First-principles data

Calculations on an extra Y atom in amorphous Hf41Si11N48 (relaxed from the largest voids, mean over sites) with r2SCAN (remark: a learned potential made the glass) yield a Bader partial charge of yttrium at the transition state of the lowest-activation-energy hop of 1.79 e, a Bader volume of Y at the transition state of the easiest hop of 14.1 Å³, a m_Y at the transition state (TS) of the lowest-barrier hop of 0 μB and a nearest-neighbour distance of Y at the saddle point of the lowest-barrier hop of 2.25 Å.
With r2SCAN, we obtain for an extra Y atom in amorphous silicon oxycarbide with 9% C and no H (charge +1, mean over cells) (remark: the glass is a bond-switching model; charge or spin leaves the guest in some cells; an electronic state is unsure) an Y Bader charge, transition-state configuration of migration of 2.03 e, a total spin magnetic moment at the top of the migration barrier of 0.0 μB, a dNN(Y) at the migration transition state of 2.08 Å and an E_strain of the glass (transition state of migration) of 6.74 eV.
With r2SCAN, we obtain for an extra Y atom in amorphous Pd80Si20 (relaxed from the largest voids, mean over sites) (remark: a learned potential made the glass) a QTAIM charge of Y at the equilibrium position of 1.77 e, a Bader atomic volume of Y in the relaxed resting position of 13.6 Å³, a local magnetic moment of Y in the relaxed position of 0 μB and a distance from Y to its nearest neighbor at rest of 2.73 Å.
With r2SCAN, we obtain for yttrium diffusion by exchange with a vacancy in TiB2 [No. 191] (occupying the Ti lattice site, associated with a missing Ti atom) a net atomic charge of Y from Bader analysis, lowest-energy state of 1.50 e, a μ(Y) in the lowest-energy state of 0 μB, a defect relaxation volume in the ground state of 8.4 Å³, a shortest Y–B interatomic distance in the most stable configuration of 2.45 Å and a shortest Y–Ti interatomic distance in the most stable configuration of 3.04 Å.
Calculations on an extra Y atom in OSG (SiCOH) in which one quarter of the bridges are CH2 (q = +1, mean over supercells) with r2SCAN (remark: the glass is a bond-switching model) yield a Bader charge of Y in the initial state of the migration of 2.16 e, a total magnetic moment in the initial state of migration of 0.0 μB, a distance between Y and the closest neighboring atom in the initial configuration for migration of 1.98 Å and an E_strain of the glass (initial state of migration) of 6.45 eV.
With r2SCAN, we obtain for a fluorine–fluorine defect pair (F_O–F_O) in bixbyite Y2O3 (charge state 0) an average Bader charge of 2 Y atoms 3.4 Å from the defect center of 2.22 e, an average Bader charge of 2 O atoms 3.6 Å from the defect center of -1.45 e, an Y Bader charge (one atom, 3.9 Å from the defect center) of 2.20 e, an O Bader charge (one atom, 4.0 Å from the defect center) of -1.47 e, an Y Bader charge (one atom, 4.2 Å from the defect center) of 1.41 e and an O Bader charge (one atom, 4.4 Å from the defect center) of -1.47 e.
Calculations on Y_Nb substitutional defect in amorphous NbN (mean value over the sites sampled) with r2SCAN (remark: a learned potential made the glass) yield a QB(Y) of 1.75 e, a QTAIM atomic volume of Y of 12.4 Å³, an on-site magnetic moment of Y of 0 μB and a first-neighbour distance of the Y atom of 2.27 Å.
Calculations on an extra yttrium atom in amorphous SiO2 with an OH content of one group per six Si atoms (q = +1, mean over supercells) with r2SCAN (remark: the glass is a bond-switching model) yield a Bader charge of Y in the initial state of the migration of 2.29 e, a total magnetic moment in the initial state of migration of 0.0 μB, a distance between Y and the closest neighboring atom in the initial configuration for migration of 2.03 Å and an E_strain of the glass (initial state of migration) of 7.88 eV.
Calculations on yttrium substituting for aluminum in RuAl [No. 221] with r2SCAN yield a net Bader charge of yttrium of 1.44 e, an atomic magnetic moment of yttrium of 0 μB, a relaxation volume of 12.5 Å³, a nearest Y–Ru separation of 2.70 Å and a nearest Y–Al separation of 3.01 Å.
With r2SCAN, we obtain for a hydrogen–yttrium defect pair (H_i–Y_Ge) in quartz-type GeO2 (charge 0, atom: Y with 4 O at 2.07 to 2.30 Å, part of the defect) a ground-state partial charge on yttrium from Bader analysis of 2.25 e.